Relaxed structures from a DFT study of a neutral Ga atom on Si's site in clean Si(001)-2×1, with its top layer of As

They can include metastable forms and reference structures, such as a clean host or a free molecule. Learned potentials proposed many of the starting structures, and made any amorphous part.

A slab (As16GaH32Si207, net moment 0.9 μB), relaxed in r2SCAN+rVV10 with the first 64 atoms held:
256
Lattice="15.3748 0 0 0 15.3748 0 0 0 32.5" pbc="T T F"
H 1.133 1.922 6
H 2.711 1.922 6
H 4.977 1.922 6
H 6.554 1.922 6
H 8.82 1.922 6
H 10.398 1.922 6
H 12.664 1.922 6
H 14.242 1.922 6
H 1.133 5.766 6
H 2.711 5.766 6
H 4.977 5.766 6
H 6.554 5.766 6
H 8.82 5.766 6
H 10.398 5.766 6
H 12.664 5.766 6
H 14.242 5.766 6
H 1.133 9.609 6
H 2.711 9.609 6
H 4.977 9.609 6
H 6.554 9.609 6
H 8.82 9.609 6
H 10.398 9.609 6
H 12.664 9.609 6
H 14.242 9.609 6
H 1.133 13.453 6
H 2.711 13.453 6
H 4.977 13.453 6
H 6.554 13.453 6
H 8.82 13.453 6
H 10.398 13.453 6
H 12.664 13.453 6
H 14.242 13.453 6
Si 0 1.922 6.968
Si 3.844 1.922 6.968
Si 7.687 1.922 6.968
Si 11.531 1.922 6.968
Si 0 5.766 6.968
Si 3.844 5.766 6.968
Si 7.687 5.766 6.968
Si 11.531 5.766 6.968
Si 0 9.609 6.968
Si 3.844 9.609 6.968
Si 7.687 9.609 6.968
Si 11.531 9.609 6.968
Si 0 13.453 6.968
Si 3.844 13.453 6.968
Si 7.687 13.453 6.968
Si 11.531 13.453 6.968
Si 0 0 8.327
Si 3.844 0 8.327
Si 7.687 0 8.327
Si 11.531 0 8.327
Si 0 3.844 8.327
Si 3.844 3.844 8.327
Si 7.687 3.844 8.327
Si 11.531 3.844 8.327
Si 0 7.687 8.327
Si 3.844 7.687 8.327
Si 7.687 7.687 8.327
Si 11.531 7.687 8.327
Si 0 11.531 8.327
Si 3.844 11.531 8.327
Si 7.687 11.531 8.327
Si 11.531 11.531 8.327
Si 1.922 0.003 9.681
Si 5.765 0.003 9.689
Si 9.61 -0.001 9.681
Si 13.453 0.001 9.689
Si 1.922 3.848 9.681
Si 5.761 3.844 9.683
Si 9.614 3.841 9.676
Si 13.452 3.847 9.689
Si 1.922 7.69 9.681
Si 5.766 7.689 9.693
Si 9.607 7.687 9.687
Si 13.452 7.689 9.69
Si 1.922 11.533 9.681
Si 5.76 11.537 9.683
Si 9.611 11.532 9.679
Si 13.452 11.531 9.69
Si 1.926 1.926 11.036
Si 9.612 1.921 11.037
Si 1.926 5.769 11.038
Si 5.775 5.757 11.048
Si 9.605 5.754 11.035
Si 1.924 9.612 11.037
Si 5.772 9.621 11.048
Si 9.602 9.613 11.041
Si 1.925 13.455 11.035
Si 9.611 13.451 11.039
Si 5.771 1.925 11.052
Si 13.456 1.924 11.05
Si 13.452 5.768 11.054
Si 13.45 9.61 11.055
Si 5.77 13.455 11.053
Si 13.455 13.454 11.051
Si 0.013 1.927 12.401
Si 3.839 1.928 12.402
Si 7.701 1.916 12.406
Si 11.526 1.926 12.402
Si 7.694 5.75 12.392
Si 0.011 5.771 12.401
Si 3.842 5.775 12.401
Si 11.517 5.774 12.405
Si 0.009 9.613 12.402
Si 3.838 9.613 12.401
Si 7.686 9.638 12.396
Si 11.516 9.607 12.407
Si 0.012 13.457 12.402
Si 3.838 13.458 12.402
Si 7.699 13.465 12.407
Si 11.525 13.455 12.403
Si 7.712 3.84 13.748
Si 0.02 0.004 13.76
Si 3.836 0.006 13.76
Si 7.709 0.003 13.764
Si 11.523 0.003 13.76
Si 0.021 3.849 13.761
Si 11.523 3.849 13.76
Si 3.838 3.852 13.76
Si 0.02 7.692 13.763
Si 3.825 7.693 13.771
Ga 7.727 7.684 13.77
Si 11.532 7.689 13.779
Si 0.019 11.535 13.761
Si 3.837 11.534 13.76
Si 7.709 11.54 13.753
Si 11.521 11.532 13.762
Si 1.929 0.007 15.149
Si 5.772 0.009 15.091
Si 13.459 0.006 15.09
Si 1.93 3.851 15.147
Si 5.777 3.857 15.085
Si 9.615 3.857 15.147
Si 13.46 3.851 15.089
Si 1.918 7.695 15.147
Si 5.74 7.704 15.096
Si 13.467 7.693 15.088
Si 1.928 11.538 15.148
Si 5.773 11.538 15.089
Si 13.458 11.536 15.09
Si 9.618 0.006 15.151
Si 9.64 7.696 15.17
Si 9.614 11.531 15.15
Si 5.776 1.934 16.433
Si 13.463 1.928 16.435
Si 5.776 5.781 16.431
Si 13.466 5.771 16.437
Si 5.769 9.614 16.437
Si 13.465 9.615 16.437
Si 5.775 13.459 16.435
Si 13.462 13.458 16.436
Si 1.931 1.93 16.519
Si 9.622 1.932 16.517
Si 1.935 5.773 16.519
Si 9.641 5.776 16.526
Si 1.934 9.616 16.52
Si 9.64 9.61 16.528
Si 1.931 13.46 16.52
Si 9.621 13.455 16.518
Si 3.898 1.932 17.835
Si 7.655 1.933 17.833
Si 11.587 1.931 17.837
Si 15.34 1.93 17.835
Si 3.899 5.77 17.838
Si 7.659 5.779 17.824
Si 11.595 5.764 17.847
Si 15.343 5.772 17.836
Si 3.895 9.627 17.843
Si 7.657 9.616 17.826
Si 11.594 9.628 17.849
Si 15.341 9.62 17.836
Si 3.897 13.463 17.837
Si 7.654 13.461 17.834
Si 11.586 13.461 17.838
Si 15.339 13.462 17.836
Si 3.921 0.01 19.194
Si 7.636 0.009 19.191
Si 11.609 0.008 19.195
Si 15.322 0.009 19.195
Si 11.617 3.846 19.204
Si 3.921 3.85 19.198
Si 7.639 3.857 19.188
Si 15.324 3.851 19.196
Si 3.926 7.697 19.191
Si 7.639 7.696 19.188
Si 11.613 7.695 19.194
Si 15.326 7.695 19.193
Si 3.919 11.545 19.201
Si 7.638 11.535 19.189
Si 11.617 11.545 19.205
Si 15.324 11.541 19.196
Si 1.934 0.01 20.421
Si 9.622 0.01 20.419
Si 1.934 3.852 20.423
Si 9.623 3.854 20.419
Si 1.937 7.697 20.419
Si 9.624 7.697 20.417
Si 1.932 11.544 20.426
Si 9.623 11.541 20.419
Si 5.78 0.01 20.678
Si 13.466 0.01 20.683
Si 13.471 3.849 20.689
Si 5.783 3.854 20.678
Si 5.783 7.697 20.677
Si 13.468 7.696 20.682
Si 5.782 11.541 20.679
Si 13.471 11.545 20.689
Si 1.937 1.93 21.726
Si 9.623 1.932 21.723
Si 1.939 5.776 21.723
Si 9.625 5.776 21.722
Si 1.939 9.618 21.723
Si 9.625 9.618 21.721
Si 1.936 13.466 21.728
Si 9.623 13.462 21.723
Si 5.783 1.932 22.088
Si 13.47 1.928 22.097
Si 5.783 5.776 22.088
Si 13.47 5.775 22.092
Si 5.783 9.618 22.088
Si 13.47 9.618 22.092
Si 5.783 13.463 22.088
Si 13.471 13.466 22.097
Si 3.686 1.932 23.248
Si 7.879 1.932 23.25
Si 3.686 5.775 23.248
Si 7.88 5.776 23.248
Si 11.37 5.776 23.249
Si 3.686 9.619 23.248
Si 7.88 9.619 23.248
Si 11.37 9.619 23.249
Si 3.686 13.464 23.249
Si 7.879 13.464 23.25
Si 11.369 13.464 23.25
Si 0.193 1.931 23.256
Si 11.369 1.931 23.25
Si 0.193 5.777 23.251
Si 0.193 9.619 23.251
Si 0.193 13.467 23.257
As 0.668 0.012 24.684
As 3.222 0.01 24.678
As 8.346 0.01 24.678
As 10.9 0.01 24.678
As 0.665 3.855 24.678
As 3.218 3.854 24.676
As 8.348 3.854 24.676
As 10.901 3.854 24.677
As 0.665 7.698 24.677
As 3.218 7.697 24.676
As 8.348 7.698 24.676
As 10.902 7.697 24.676
As 0.665 11.541 24.677
As 3.219 11.541 24.675
As 8.347 11.541 24.676
As 10.901 11.541 24.676
